Computed values

1. Ag1 Cu3 S2 (space group #72): r2SCAN meta-GGA elastic constant (C44) 12.8 GPa, elastic constant (C55) 4.8 GPa, elastic constant (C66) 4.0 GPa
2. roterbärite (BiCuPdSe3): r2SCAN meta-GGA elastic constant (C44) 14.3 GPa, elastic constant (C55) 27.6 GPa, elastic constant (C66) 26.7 GPa
3. Co1 Li3 Na2 O4 (space group #58): r2SCAN+U elastic constant (C11) 140 GPa, elastic constant (C12) 30.8 GPa, elastic constant (C13) 55.1 GPa, elastic constant (C22) 129 GPa, elastic constant (C23) 49.0 GPa, elastic constant (C33) 159 GPa
4. Cu4 Ge2 Mn3 (space group #189): r2SCAN meta-GGA elastic constant (C11) 195 GPa, elastic constant (C12) 82.5 GPa, elastic constant (C13) 89.6 GPa, elastic constant (C33) 147 GPa, elastic constant (C44) 72.2 GPa
5. Ga3 Hf3 Ni1 Rh2 (space group #189): r2SCAN meta-GGA elastic constant (C11) 274 GPa, elastic constant (C12) 114 GPa, elastic constant (C13) 140 GPa, elastic constant (C33) 191 GPa, elastic constant (C44) 95.3 GPa
6. Ag1 Al4 Ca1 (space group #63): r2SCAN meta-GGA elastic constant (C11) 127 GPa, elastic constant (C12) 36.5 GPa, elastic constant (C13) 49.1 GPa, elastic constant (C22) 165 GPa, elastic constant (C23) 41.7 GPa, elastic constant (C33) 108 GPa
7. Eu2B5O9Br (space group Pnn2): r2SCAN meta-GGA elastic constant (C44) 67.2 GPa, elastic constant (C55) 56.8 GPa, elastic constant (C66) 23.0 GPa
8. Ag2 Br2 Cl1 (space group #12): r2SCAN+rVV10 elastic constant (C11) 32.1 GPa, elastic constant (C12) 24.5 GPa, elastic constant (C13) 20.8 GPa, elastic constant (C22) 81.4 GPa, elastic constant (C23) 26.0 GPa, elastic constant (C33) 55.0 GPa
9. hilgardite-1A (Ca2B5O9Cl·H2O): r2SCAN meta-GGA elastic constant (C44) 25.2 GPa, elastic constant (C55) 59.5 GPa, elastic constant (C66) 71.6 GPa, elastic constant (C14) -0.2 GPa, elastic constant (C15) 0.4 GPa, elastic constant (C16) -13.8 GPa
10. Co1 Ga1 Pt1 Ti1 (space group #216): r2SCAN meta-GGA elastic constant (C11) 236 GPa, elastic constant (C12) 167 GPa, elastic constant (C44) 119 GPa
11. Ba1 Cu1 F6 Pd1 (space group #5): r2SCAN meta-GGA elastic constant (C11) 83.2 GPa, elastic constant (C12) 48.7 GPa, elastic constant (C13) 51.5 GPa, elastic constant (C22) 78.4 GPa, elastic constant (C23) 46.1 GPa, elastic constant (C33) 68.3 GPa
12. YZn2In (space group Pmma): r2SCAN meta-GGA (remark: elastically unstable) elastic constant (C11) 108 GPa, elastic constant (C12) 67.0 GPa, elastic constant (C13) 43.0 GPa, elastic constant (C22) 125 GPa, elastic constant (C23) 45.9 GPa, elastic constant (C33) 112 GPa
13. niobium indium carbide MAX phase (space group #194): r2SCAN meta-GGA elastic constant (C11) 304 GPa, elastic constant (C12) 81.1 GPa, elastic constant (C13) 118 GPa, elastic constant (C33) 286 GPa, elastic constant (C44) 111 GPa
14. C5H7BrO2 (space group #19): r2SCAN+rVV10 elastic constant (C11) 19.2 GPa, elastic constant (C12) 9.0 GPa, elastic constant (C13) 5.2 GPa, elastic constant (C22) 22.4 GPa, elastic constant (C23) 10.2 GPa, elastic constant (C33) 21.8 GPa
15. Ag1 Ba6 Pt2 (space group #146): r2SCAN meta-GGA elastic constant (C11) 25.8 GPa, elastic constant (C12) 10.5 GPa, elastic constant (C13) 11.5 GPa, elastic constant (C33) 32.9 GPa, elastic constant (C44) 9.0 GPa, elastic constant (C14) -0.5 GPa
16. Al5 Pt4 Sr2 (space group #69): r2SCAN meta-GGA elastic constant (C44) 40.7 GPa, elastic constant (C55) 42.5 GPa, elastic constant (C66) 19.2 GPa
17. Al2 O1 Si1 (space group #122): r2SCAN meta-GGA (remark: elastically unstable) elastic constant (C11) 76.6 GPa, elastic constant (C12) 132 GPa, elastic constant (C13) 78.1 GPa, elastic constant (C33) 178 GPa, elastic constant (C44) 37.0 GPa, elastic constant (C66) 55.6 GPa
18. O11 Pr2 Te4 (space group #15): r2SCAN meta-GGA elastic constant (C11) 144 GPa, elastic constant (C12) 33.1 GPa, elastic constant (C13) 33.5 GPa, elastic constant (C22) 93.6 GPa, elastic constant (C23) 39.2 GPa, elastic constant (C33) 70.5 GPa
19. Ca3 Ga1 P3 (space group #62): r2SCAN meta-GGA elastic constant (C11) 84.8 GPa, elastic constant (C12) 36.0 GPa, elastic constant (C13) 32.1 GPa, elastic constant (C22) 125 GPa, elastic constant (C23) 30.9 GPa, elastic constant (C33) 89.5 GPa
20. Ag2 S1 Te2 (space group #12): r2SCAN+rVV10 elastic constant (C11) 62.3 GPa, elastic constant (C12) 48.2 GPa, elastic constant (C13) 53.5 GPa, elastic constant (C22) 61.1 GPa, elastic constant (C23) 39.8 GPa, elastic constant (C33) 67.5 GPa
21. Ni2 Ti1 Zr1 (space group #11): r2SCAN meta-GGA elastic constant (C46) 5.3 GPa
22. VCl3·6H2O (space group #14): r2SCAN+U+rVV10 elastic constant (C46) 1.7 GPa
23. As2 Hf1 Ti3 (space group #107): r2SCAN meta-GGA elastic constant (C11) 212 GPa, elastic constant (C12) 122 GPa, elastic constant (C13) 95.7 GPa, elastic constant (C33) 280 GPa, elastic constant (C44) 60.6 GPa, elastic constant (C66) 126 GPa
24. Ba2 Pd3 Sr2 (space group #12): r2SCAN meta-GGA elastic constant (C46) -2.4 GPa
25. Al6 Fe1 Ir5 (space group #65): r2SCAN meta-GGA elastic constant (C11) 439 GPa, elastic constant (C12) 142 GPa, elastic constant (C13) 149 GPa, elastic constant (C22) 440 GPa, elastic constant (C23) 148 GPa, elastic constant (C33) 435 GPa
26. HfFeB4 (space group Cmmm): r2SCAN meta-GGA elastic constant (C11) 622 GPa, elastic constant (C12) 112 GPa, elastic constant (C13) 80.2 GPa, elastic constant (C22) 589 GPa, elastic constant (C23) 92.6 GPa, elastic constant (C33) 387 GPa
27. Au1 Bi1 S2 (space group #8): r2SCAN+rVV10 elastic constant (C11) 42.3 GPa, elastic constant (C12) 20.5 GPa, elastic constant (C13) 12.7 GPa, elastic constant (C22) 92.6 GPa, elastic constant (C23) 27.9 GPa, elastic constant (C33) 38.4 GPa
28. In8Se (space group I4/mmm): r2SCAN meta-GGA (remark: elastically unstable) elastic constant (C11) 26.7 GPa, elastic constant (C12) 46.0 GPa, elastic constant (C13) 30.7 GPa, elastic constant (C33) 53.0 GPa, elastic constant (C44) 1.6 GPa, elastic constant (C66) 11.0 GPa
29. La1 Mg1 Ru1 (space group #12): r2SCAN meta-GGA elastic constant (C46) -6.5 GPa
30. CuMgP2O7 (space group P-1): r2SCAN meta-GGA elastic constant (C24) 21.8 GPa, elastic constant (C25) -3.1 GPa, elastic constant (C26) 17.0 GPa, elastic constant (C34) 16.0 GPa, elastic constant (C35) -21.0 GPa, elastic constant (C36) 1.8 GPa
31. Cl2 Co3 O10 Se4 (space group #12): r2SCAN+U elastic constant (C46) 5.6 GPa
32. Mo3 O12 Rb2 Se1 (space group #173): r2SCAN meta-GGA elastic constant (C11) 122 GPa, elastic constant (C12) 54.0 GPa, elastic constant (C13) 21.1 GPa, elastic constant (C33) 41.6 GPa, elastic constant (C44) 9.3 GPa